With r2SCAN, we obtain for the interstitial O-O pair in W (space group Im-3m) (supercell, N_sites = 108) an O–O interatomic distance (most energetically favourable geometry identified) of 2.26 Å.